Computed values

| formula | space group | method | lowest zone-center optical phonon frequency (negative if imaginary) [cm-1] |
|---|---|---|---|
| ScBN2 | P-6m2 | rev-vdW-DF2 | -436.4 |
| RuCoSi2 | P4/mmm | MACE-MPA-0 (machine-learned potential) | 121.3 |